{"compound": "Y in place of Zr paired with a vacancy of O at the 180° domain wall on (100) in polar orthorhombic (Pca21) ZrO2", "system": "with the tetragonal pattern reversed and the polar layers in register, charge +1, defect at (0, 0, 0) and (-0.25, -0.25, 0.25) of the non-polar parent's cell, 3-fold O site, one defect per 51 Å² of wall", "method": "r2SCAN on r2SCAN+rVV10 geometries", "remark": "not checked against measurements; uncorrected for its images' field, which can attract the wall", "absolute energy difference between the two domains [eV]": 0.005}
{"compound": "gas-phase dissociation InMe3(thf)⁻ (in loosely held pieces) → InMe2(thf)⁻ (as loosely held pieces) + CH3", "system": "thf: tetrahydrofuran", "method": "ωB97M-V//ωB97X-D3(BJ)", "remark": "not checked against measurements; the ion is at best metastable; a dipole-bound anion wouldn't show in this basis", "fragmentation energy at 0 K [eV]": 1.72}
{"compound": "two-atom system of uncharged F and Bi in free space", "system": "lowest unrestricted SCF solution located", "method": "scalar-relativistic r2SCAN", "total spin squared ⟨S²⟩ at an interatomic distance of 0.6 Å": 0.00, "total spin squared ⟨S²⟩ at an interatomic distance of 0.7 Å": 0.00, "total spin squared ⟨S²⟩ at an interatomic distance of 0.8 Å": 0.00, "total spin squared ⟨S²⟩ at an interatomic distance of 0.9 Å": 2.01, "total spin squared ⟨S²⟩ at an interatomic distance of 1 Å": 2.01, "total spin squared ⟨S²⟩ at an interatomic distance of 1.1 Å": 2.01}
{"compound": "HfPtSi", "space_group": "#62", "system": "relaxed using the r2SCAN functional, b the shortest axis and c the longest", "method": "LAK + Boltzmann transport with a constant relaxation time", "remark": "the same calculation in r2SCAN missed its lab check on Hall coefficients for a constant mean free path; its Fermi surface is small, so slight doping could change this greatly; the mean Hall coefficient's sign depends on the scattering that is assumed", "ordinary Hall effect (OHE) coefficient in a weak a-axis magnetic field at 295 K (negative for electrons) [×10⁻¹⁰ m³/C]": -103, "ordinary Hall coefficient R0 at 295 K in a weak field parallel to b (negative for electron-like carriers) [×10⁻¹⁰ m³/C]": 56.6, "RH (ordinary, B → 0, B ∥ c, T = 295 K, negative if electron-like) [×10⁻¹⁰ m³/C]": 19.2, "directional mean of the ordinary Hall coefficient for ωcτ ≪ 1 at 295 K (RH < 0 for electrons) [×10⁻¹⁰ m³/C]": -9.19}